At the rev-vdW-DF2 level, Pt₁₀CdSbSi₂ in I4/mmm (remark: doubtful: it includes the strain energy of another functional's geometry) shows an energy relative to the composition-weighted average of Pt₅CdSi and Pt₅SbSi in their P4/mmm forms of -40.10 meV/atom.